Simulation summary

At the DFT-LDA level, La₂Rh₂Au (Cmmm) (compare: elements) shows a theoretical Eg (LDA) of 0.00 eV.

According to r2SCAN meta-GGA, Co₃Si (P6₃/mmc) has a shear elastic modulus of 78 GPa and an elastic modulus of 209 GPa.

According to r2SCAN meta-GGA, the (101̄0) surface of Y₂Fe₅Ni₃B₂ (P6mm) has a surface energy γ of 2.18 J/m2.

According to r2SCAN meta-GGA, cubic potassium hexafluoroaluminate has a shear elastic modulus of 14 GPa and an elastic modulus of 38 GPa.

At the r2SCAN meta-GGA level, ordered V₃W₁.₅Mo₀.₅ (P2₁/m) shows a density of 11.12 g cm⁻³, a formation energy with respect to competing phases of 6 meV atom⁻¹, a cohesive energy (E_coh) of 5.83 eV per atom and a DOS at EF of 0.87 per eV per atom.

According to AFQMC on cohesion (with the RPA's size correction), CuAlGeSe₄ (I4̄) has a cohesive energy from auxiliary-field quantum Monte Carlo of 3.70 eV per atom and a fraction of the cohesive energy due to electron correlation of 46.6 %.

At the r2SCAN meta-GGA level, LiSrPO4 (P61) shows a ΔEf of -2.93 eV per atom.

According to AFQMC on the volume (with the RPA's size correction), CaB2C4 (Amm2) has a volume from auxiliary-field quantum Monte Carlo of 11.41 Å³/atom, an auxiliary-field quantum Monte Carlo correction to the volume of 0.7 % and a bulk modulus from auxiliary-field quantum Monte Carlo of 112.6 GPa.

At the optB86b-vdW level, In2GeSe4 (C2/c) shows a ΔEf of -0.42 eV per atom.

At the r2SCAN meta-GGA level, V₃Al₂C (P4₁32) shows a shear elastic modulus of 131 GPa and an elastic modulus of 322 GPa.

According to r2SCAN meta-GGA, zinc tin arsenide (R3̄m) has a total magnetic moment per atom of 0.00 Bohr magnetons per atom.

At the DFT (PBEsol) level, Ni₅Ir₃ (Cmmm) shows a ΔEf of 0.03 eV per atom.